Within PBE, the (110) face of orthorhombic BaFe2S3 (space group Cmcm) (13.6-Å-thick slab) (remark: doubtful) is found to have a surface energy of 0.32 J/m2.
In the lab, Fe (Im-3m) shows a mean surface energy of 1.95 J/m² (in ultra high vacuum or helium). Within EAM (force field), the (111) surface of bcc Fe (space group Im-3m) (5.6 Å film) is found to have a surface energy of 2.65 J/m2.